First-principles data

- tetragonal AgBi4F13 (I-4): DFT-r2SCAN energy offset between the first and second valence bands 0.00 eV
- orthorhombic CuIn2Mg (Cmcm): DFT-r2SCAN interband contribution to ε_2 at 0.5 eV 35, interband contribution to ε_2 at 0.75 eV 46, interband contribution to ε_2 at 1 eV 52, interband contribution to ε_2 at 1.25 eV 43, interband contribution to ε_2 at 1.5 eV 47, interband contribution to ε_2 at 2 eV 32
- Ru2Rh (Cmcm): DFT-r2SCAN absorption cross section per unit volume of a small sphere in water from 400 to 700 nm 5.6 μm²/μm³, absorption cross section per unit volume of a small sphere in water from 700 to 1350 nm 2.2 μm²/μm³
- rhombohedral Br6Na2PuRb (R3): r2SCAN+rVV10 saturation magnetization 0.17 T
- HgAu2Te2 (C2/m): r2SCAN+rVV10 V/N 29 Å³ per atom
- rhombohedral Sc2Zn9Zr (R-3m): DFT-r2SCAN ω_p 3.23 eV, root-mean-square Fermi velocity 3.52 ×10⁵ m/s, ρλ 18.0 ×10⁻¹⁶ Ω m², lowest free-carrier plasma energy 3.15 eV, maximum plasma frequency 3.40 eV, resistivity × MFP along the best axis 17.8 ×10⁻¹⁶ Ω m²
- AgZnCoF6 (Cc): r2SCAN+U C44 12.0 GPa, C55 12.1 GPa, C66 19.4 GPa, C15 -6.5 GPa, C25 5.5 GPa, C35 -0.1 GPa
- tetragonal Al2Cu2Pt2ScTi (P-4m2): DFT-r2SCAN real part of the dielectric function at 633 nm -0.09, Im(ε) at 633 nm 17
- CaZrAs (I4/mmm): DFT-r2SCAN mean net atomic charge of Ca from Bader analysis 1.35 e, mean net atomic charge of Zr from Bader analysis 0.63 e, mean net atomic charge of As from Bader analysis -1.98 e
- tetragonal AgLa5Ru2 (I4/mcm): DFT-r2SCAN real part of the dielectric function at 633 nm -6.4, Im(ε) at 633 nm 23
- orthorhombic O2SY2 (Immm): DFT-r2SCAN yttrium 4d occupation number per atom 1.3, centre of gravity of the occupied Y 4d states with respect to the top of the valence band -2.93 eV, oxygen 2p occupation number per atom 4.9, centre of gravity of the occupied O 2p states with respect to the top of the valence band -2.84 eV, sulfur 3p occupation number per atom 4.9, centre of gravity of the occupied S 3p states with respect to the top of the valence band -1.30 eV
- monoclinic Ag3Pd2Sr2 (C2/m): DFT-r2SCAN real part of the dielectric function at 633 nm -3.5, Im(ε) at 633 nm 11
- GaTeSe2 (P1): r2SCAN+rVV10 shear modulus G 9.7 GPa, Young's modulus 24.7 GPa, Poisson's ratio (μ) 0.27, mass density 4.95 g/cm^3, K 17.7 GPa, elastic anisotropy index Aᵁ 1.9
- monoclinic Cs2LaO12Pu3 (C2/m): DFT-r2SCAN electron effective mass at 15° from the normal to the ab plane 1.9 m_0, effective mass of electrons along the crystallographic b axis 2.5 m_0
- Fe3C (P6322): DFT-r2SCAN mean ε2 over 800–2500 nm (interband only, no Drude term) 37
- tetragonal AuCuInPt (I-4m2): DFT-r2SCAN In quadrupolar coupling constant C_Q (absolute value) 80.7 MHz, position of the highest-frequency peak in the indium NQR spectrum 13.5 MHz